DFT results

formula  space group  experimental value  method  result
Y2CoRu  Fm-3m  -  r²SCAN  max. atomic-sphere spin moment ms 1.57 μ_B
MnCrVS4  Cm, monoclinic  -  r²SCAN  max. atomic-sphere spin moment ms 3.68 μ_B
VCoRhZn  P4mm, tetragonal  -  r²SCAN  max. atomic-sphere spin moment ms 1.53 μ_B
Cd3Mn2Te5  I-4m2, tetragonal  -  r2SCAN+rVV10  max. atomic-sphere spin moment ms 4.34 μ_B; energy difference E_non-AM − EAM between the most stable non-altermagnetic and altermagnetic orders -46 meV per magnetic atom
gadolinium pyrosilicate  P41212, tetragonal  -  r²SCAN  max. atomic-sphere spin moment ms 6.84 μ_B; average spin splitting in the highest 1 eV of occupied states 0.012 eV; splitting between spin-up and spin-down bands averaged over the bottom 1 eV of empty states 0.003 eV; energy difference E_non-AM − EAM between the most stable non-altermagnetic and altermagnetic orders 0.4 meV per magnetic atom
W2Mn3Fe  P63/mmc, hexagonal  -  r²SCAN  max. atomic-sphere spin moment ms 2.68 μ_B; energy difference E_non-AM − EAM between the most stable non-altermagnetic and altermagnetic orders -19 meV per magnetic atom
RbK2CuF8  P2/m, monoclinic  -  r²SCAN  max. atomic-sphere spin moment ms 0.51 μ_B
V4Cr2C3As3  C2/c, monoclinic  -  r²SCAN  max. atomic-sphere spin moment ms 1.78 μ_B; energy difference E_non-AM − EAM between the most stable non-altermagnetic and altermagnetic orders -137 meV per magnetic atom
SrFeAgP  P4/nmm, tetragonal  -  r²SCAN  max. atomic-sphere spin moment ms 2.47 μ_B
Ti2V4As3N3  C2/c, monoclinic  -  r²SCAN  max. atomic-sphere spin moment ms 1.01 μ_B
SrMnIrO6  P312, trigonal  -  r2SCAN+U  max. atomic-sphere spin moment ms 2.58 μ_B
Mg3VI8  R-3m  -  r2SCAN+U+rVV10  max. atomic-sphere spin moment ms 2.70 μ_B
Li2CuScO4  I-4m2  -  r²SCAN  max. atomic-sphere spin moment ms 0.71 μ_B
RbNiCl3  P63/mmc  ordered moment = 1.5 μB (hexagonal, for Ni, 4.2 K)  r2SCAN+U  max. atomic-sphere spin moment ms 1.67 μ_B; energy difference E_non-AM − EAM between the most stable non-altermagnetic and altermagnetic orders -1.0 meV per magnetic atom
Li2TaVS4  P-6m2, hexagonal  -  r²SCAN  max. atomic-sphere spin moment ms 1.27 μ_B
GaRuSbO6  P42nm, tetragonal  -  r²SCAN  max. atomic-sphere spin moment ms 1.14 μ_B; energy difference E_non-AM − EAM between the most stable non-altermagnetic and altermagnetic orders -5.5 meV per magnetic atom